{"compound": "Mg8UO4(SO4)7", "space_group": "Cmm2", "method": "r²SCAN0", "mass per unit volume [g cm⁻³]": 3.63, "formation energy ΔE_cp relative to the most competing phases [meV atom⁻¹]": 74}
{"compound": "HgBe3Te4", "space_group": "I-42m", "method": "DFT (r2SCAN)", "mass per unit volume [g cm⁻³]": 6.04, "formation energy ΔE_cp relative to the most competing phases [meV atom⁻¹]": 35, "E_coh [eV atom⁻¹]": 2.98}
{"compound": "Pt3Cu2B", "space_group": "P4332", "method": "DFT (r2SCAN)", "mass per unit volume [g cm⁻³]": 15.53, "formation energy ΔE_cp relative to the most competing phases [meV atom⁻¹]": 21, "E_coh [eV atom⁻¹]": 5.39, "density of states at the Fermi level [per eV per atom]": 0.44}
{"compound": "Sm2ScSi2", "space_group": "P4/mbm", "method": "DFT (r2SCAN)", "mass per unit volume [g cm⁻³]": 5.72, "formation energy ΔE_cp relative to the most competing phases [meV atom⁻¹]": -20, "density of states at the Fermi level [per eV per atom]": 0.53}
{"compound": "Ca3Zn4", "space_group": "Immm", "method": "DFT (r2SCAN)", "mass per unit volume [g cm⁻³]": 3.73, "formation energy ΔE_cp relative to the most competing phases [meV atom⁻¹]": 17, "E_coh [eV atom⁻¹]": 2.00, "density of states at the Fermi level [per eV per atom]": 0.78}
{"compound": "Ir2Ge3", "space_group": "P63/mmc", "method": "DFT (r2SCAN)", "mass per unit volume [g cm⁻³]": 11.93, "formation energy ΔE_cp relative to the most competing phases [meV atom⁻¹]": 78, "E_coh [eV atom⁻¹]": 5.42, "density of states at the Fermi level [per eV per atom]": 0.29}
{"compound": "Cs4Li3TaAs4", "space_group": "I-42m", "method": "optB86b-vdW", "mass per unit volume [g cm⁻³]": 4.93, "formation energy ΔE_cp relative to the most competing phases [meV atom⁻¹]": -68}
{"compound": "V4Mn5Co", "space_group": "P4/m", "method": "DFT (r2SCAN)", "mass per unit volume [g cm⁻³]": 6.92, "formation energy ΔE_cp relative to the most competing phases [meV atom⁻¹]": 11, "E_coh [eV atom⁻¹]": 4.17, "density of states at the Fermi level [per eV per atom]": 0.52}
{"compound": "TiTa5C2N", "space_group": "Cm", "method": "DFT (r2SCAN)", "mass per unit volume [g cm⁻³]": 13.55, "formation energy ΔE_cp relative to the most competing phases [meV atom⁻¹]": 47, "E_coh [eV atom⁻¹]": 8.02, "density of states at the Fermi level [per eV per atom]": 0.23}
{"compound": "Rb2SrB3CN2", "space_group": "C2", "method": "DFT (PBEsol)", "mass per unit volume [g cm⁻³]": 2.37, "formation energy ΔE_cp relative to the most competing phases [meV atom⁻¹]": 74, "density of states at the Fermi level [per eV per atom]": 0.25}
{"compound": "YAl3N4", "space_group": "Pmc21", "method": "DFT (r2SCAN)", "mass per unit volume [g cm⁻³]": 3.92, "formation energy ΔE_cp relative to the most competing phases [meV atom⁻¹]": 137, "E_coh [eV atom⁻¹]": 5.83}
{"compound": "LiCuMgSiS4", "space_group": "I-4", "method": "DFT (r2SCAN)", "mass per unit volume [g cm⁻³]": 2.68, "formation energy ΔE_cp relative to the most competing phases [meV atom⁻¹]": 4, "E_coh [eV atom⁻¹]": 4.05}
{"compound": "MnV2F12", "space_group": "R-3", "method": "r²SCAN+U+rVV10", "mass per unit volume [g cm⁻³]": 3.48, "formation energy ΔE_cp relative to the most competing phases [meV atom⁻¹]": -2}
{"compound": "silicon diiodide (SiI2)", "space_group": "Pnma", "method": "r²SCAN+rVV10", "mass per unit volume [g cm⁻³]": 4.19, "formation energy ΔE_cp relative to the most competing phases [meV atom⁻¹]": 31, "E_coh [eV atom⁻¹]": 2.89}
{"compound": "Th7Co4Ge2Si7", "space_group": "P21/m", "method": "DFT (r2SCAN)", "mass per unit volume [g cm⁻³]": 8.86, "formation energy ΔE_cp relative to the most competing phases [meV atom⁻¹]": 57, "E_coh [eV atom⁻¹]": 5.77, "density of states at the Fermi level [per eV per atom]": 0.56}
{"compound": "OsTe2", "space_group": "Pa-3", "method": "r²SCAN+rVV10", "mass per unit volume [g cm⁻³]": 11.17, "formation energy ΔE_cp relative to the most competing phases [meV atom⁻¹]": 5, "E_coh [eV atom⁻¹]": 4.62}